When NbTi4N4 [I4/m, #87] is calculated with r²SCAN, the formation energy is -1.71 eV/atom. When zincblende boron phosphide [F-43m, #216] is calculated with a search for surface states (r²SCAN), the theoretical reach of empty surface states into the gap is 0.79 eV, the theoretical reach of filled surface states into the gap is 0.02 eV and the theoretical part of the gap that surface states fill is 0.81 eV. We ran r²SCAN+rVV10 on Sb2TeSe2 [R3m, #160] and found that its barrier to sliding is 2.66 meV/Å² and its barrier to sliding, at the harder gap if there are two is 2.66 meV/Å². When aluminum arsenate (AlAsO4) [I-4, #82] is calculated with r²SCAN, the theoretical band gap is 5.30 eV.